Computed values

Calculations on a copper dopant on an aluminum site (CuAl) in Al2SbAs [P-4m2] (alloy with an ordered atomic arrangement) with hybrid DFT (HSE06) (remark: this method missed its lab check) yield a highest stable charge state of 0.00 e and a minimum stable charge state of -2 e.

With DD-RSH-CAM, we obtain for a nickel dopant on an aluminum site (NiAl) in Al4Sb3As [P-43m] (alloy with an ordered atomic arrangement) (remark: this method missed its lab check) a highest stable charge state of 0.00 e and a minimum stable charge state of -1 e.

With r2SCAN with HSE06 band edges, we obtain for bismuth incorporated on the aluminum sublattice in YAG (YAG) [No. 230] (at the 16a Wyckoff position with 6 O nearest neighbours, average distance 1.92 Å) (remark: a further charge may be stable) a highest stable charge state of 2 e and a minimum stable charge state of 0.00 e.

With r2SCAN with HSE06 band edges, we obtain for a magnesium dopant on a gallium site (MgGa) in Al3GaP4 [P-43m] (alloy with an ordered atomic arrangement) (remark: this method missed its lab check) a highest stable charge state of 0.00 e and a minimum stable charge state of -1 e.